Te-site Nb in beta-tellurium trioxide was studied in r2SCAN with HSE06 band edges, where its full width at half maximum of the emission band at room temperature for electron capture at charge 0 equals 0.64 eV.
Within r2SCAN+rVV10 with HSE06 band edges, Rb vacancy in RbDyS2 (space group R-3m) (in the growth that favours it most) is found to have a defect formation energy ΔHD,q (q = +1, EF = EV) of 0.91 eV, a defect formation energy ΔHD,q (q = 0, EF = EV) of 1.22 eV and a defect formation energy ΔHD,q (q = -1, EF = EV) of 1.59 eV.
Within r2SCAN, a dilute P dopant in TaW (space group Fd-3m) (remark: it replaces Ta) is found to have an enthalpy of solution at saturation of 2.96 eV and a volume change ΔV of -4.6 Å³ per solute atom.
The (001) surface of B4C (space group P1) (ending in 2 B over 2 B, C, C, 2 B, 2 B, B3C, 2 B, 2 B, C, C and 2 B) was studied in r2SCAN, where its WF equals 4.70 eV.
Within r2SCAN+rVV10, Pt2AsTe (space group R3m) is found to have a single-layer strain on separation from the parent crystal of 0.7 %, a d_interlayer (bulk) of 6.52 Å and a closest atomic contact between neighboring layers of 3.47 Å.
Within r2SCAN+rVV10, BaSrAs (space group P21/m) is found to have an area-normalized exfoliation energy of 38.2 meV/Å², an energy per atom required to isolate a layer from the bulk of 237 meV atom⁻¹, a single-layer electronic density of states at the Fermi energy of 0.91 per eV per atom, a monolayer work function of 2.94 eV and a geometric thickness of one layer (without vdW radii) of 3.62 Å.
F on O's site next to interstitial H in theta-Al2O3 (space group C2/m) was studied in r2SCAN, where its metastable ε(+2/+1) − Ev equals 3.80 eV, its metastable ε(+1/0) − Ev equals 1.68 eV and its metastable ε(-1/-2) − Ev equals 5.40 eV.
Within r2SCAN, the (10-14) face of AgRuF6 (space group R-3) (terminated by F over F) is found to have a half the trace of the surface stress tensor (tensile positive) of 0.3 N/m.